DFT results

Task: estimate the ωB97X-D3(BJ) result for gaseous AlMeCl⁻ (singlet, anion of: chloro(methyl)aluminium).
Answer: Al-C distance 2.035 Å, Al-Cl distance 2.301 Å and C-Al-Cl angle 95 degrees

Task: estimate the ωB97X-D3(BJ) result for the reactant complex of the gas-phase ligand exchange Al(CH3)2Cl + BH3 → AlH(CH3)Cl + BH2CH3 (singlet).
Answer: Al-C distance (bond that the reaction breaks) 1.94 Å, Al-C Mayer bond order (bond that the reaction breaks) 1.13, B-H distance (bond that the reaction breaks) 1.27 Å, B-H Mayer bond order (bond that the reaction breaks) 0.60, Al-H distance (bond that the reaction forms) 1.78 Å and Al-H Mayer bond order (bond that the reaction forms) 0.35

Q: What does ωB97X-D3(BJ) give for the gas-phase protolysis Al(CH3)2Cl + CH3OH → Al(CH3O)(CH3)Cl + CH4?
A: The Al-C distance (reacting bond in the first reactant) is 1.94 Å, the Al-C Mayer bond order (reacting bond in the first reactant) is 1.10, the Hirshfeld charge on the Al in the first reactant is 0.58 e, the H-O distance (reacting bond in the second reactant) is 0.96 Å and the H-O Mayer bond order (reacting bond in the second reactant) is 0.98.

Task: estimate the ωB97X-D3(BJ) result for gaseous AlMeI2⁻ (doublet, anion of: diiodo(methyl)aluminium).
Answer: Al-C distance 1.987 Å, Al-I distance (center to ligand) 2.602 Å, C-Al-I angle 107 degrees and I-Al-I angle 107 degrees

Task: estimate the ωB97X-D3(BJ) result for the transition state of the gas-phase ligand exchange MoH2Cp2 + AlH3 → MoH3Cp + AlH2Cp (on the S = 1 surface).
Answer: Al-C distance (forming bond) 2.73 Å and Al-C Mayer bond order (forming bond) 0.26

Task: estimate the PBE0-D3(BJ) result for gaseous AlMe2(GeH3).
Answer: Al-C distance (centre to ligand) 1.954 Å, Al-Ge distance (centre to ligand) 2.476 Å, intrinsic atomic orbital charge on the central Al 0.96 e and Bader charge on the central Al 2.19 e

Task: estimate the ωB97X-D3(BJ) result for gaseous AlMe(OtBu)⁻ (singlet, anion of: (tert-butoxo)(methyl)aluminium).
Answer: Al-C distance (center to ligand) 2.036 Å, Al-O distance 1.799 Å and C-Al-O angle 96 degrees

Task: estimate the ωB97X-D3(BJ) result for the reactant complex of the gas-phase ligand exchange CoCp2 + AlH3 → CoHCp + AlH2Cp (spin multiplicity 2).
Answer: Al-C distance (bond that the reaction forms) 2.79 Å and Al-C Mayer bond order (bond that the reaction forms) 0.22

Q: What does PBE0-D3(BJ) give for gaseous AlMe2(NCO)?
A: The Al-C distance (centre to ligand) is 1.941 Å, the Al-N distance (centre to ligand) is 1.783 Å, the intrinsic atomic orbital charge on the central Al is 1.26 e and the Bader charge on the central Al is 2.36 e.

Task: estimate the ωB97X-D3(BJ) result for gaseous AlMe(SH)⁻ (singlet, anion of: methyl(sulfanyl)aluminium).
Answer: Al-C distance 2.042 Å, Al-S distance 2.335 Å and C-Al-S angle 93 degrees

Q: What does PBE0-D3(BJ) give for gaseous AlMe3(OMe2)?
A: The Al-C distance (centre to ligand) is 1.976 Å, the Al-O distance (centre to ligand) is 2.023 Å, the intrinsic atomic orbital charge on the central Al is 1.09 e and the Bader charge on the central Al is 2.36 e.

Task: estimate the PBE0-D3(BJ) result for gaseous AlMe2(NSi2H6) (NSi2H6: disilylamido).
Answer: Al-C distance (centre to ligand) 1.950 Å, Al-N distance (centre to ligand) 1.808 Å, intrinsic atomic orbital charge on the central Al 1.18 e and Bader charge on the central Al 2.34 e